First-principles data

We ran r²SCAN on an O atom (bonded to 1 In and 3 Zn; 3.87 Å from the defect) at an O vacancy (charge +2; the missing O was bonded to 3 In; nearest metals In at 2.1 Å, In at 2.2 Å, In at 2.4 Å, Ga at 3.2 Å and In at 3.3 Å) in a-InGaZnO4 (remark: such values missed their lab check; a learned potential made the glass) and found that its C_Q(¹⁷O) is -2.53 MHz and its η (EFG) is 0.80.

We ran r²SCAN on an O atom (bonded to 1 Ga and 2 Zn; 2.83 Å from the defect) at interstitial H (charge -1; as H on metal; nearest metals Zn at 1.6 Å, Zn at 1.8 Å, Ga at 3.1 Å, Ga at 3.1 Å and Zn at 3.3 Å) in amorphous Ga-Zn oxide (Ga:Zn = 1:1) (remark: such values missed their lab check; a learned potential made the glass; usually not the lowest form at this charge) and found that its C_Q(¹⁷O) is 4.50 MHz and its η (EFG) is 0.48.

We ran r2SCAN+rVV10 on polar orthorhombic (Pca21) HfO2 with Gd on 6.25% of the cation sites and compensating vacancies on 1.56% of the O sites ((001) film at +1% biaxial strain, one quasi-random Hf30Gd2O63 cell, uniform polarization reversal with the polar and spacer layers swapping roles) (remark: 4f levels left out) and found that its volume per cation site at the transition state is 34.37 Å^3 and its theoretical E_g (at the transition state) is 3.8 eV.

We ran harmonic transition-state theory on optB88-vdW//rev-vdW-DF2 on the surface reaction CH2CHCHCH(ads) + O(ads) → CH2CHCCH(ads) + OH(ads) on Ir(100) (remark: the same calculation in rev-vdW-DF2 missed its lab check on barriers) and found that its log10 of the forward rate constant in site⁻¹ s⁻¹ at 200 °C and unit coverages is -0.2, its log10 of the forward rate constant in site⁻¹ s⁻¹ at 300 °C and unit coverages is 2.2, its log10 of the forward rate constant in site⁻¹ s⁻¹ at 400 °C and unit coverages is 3.8 and its log10 of the reverse reaction rate per site in s⁻¹ at unit coverages and 300 °C is -0.6.